Calculated properties

- TiSnZrS<sub>6</sub> in P-31c: rev-vdW-DF2 average volume per atom 21.6 A^3/atom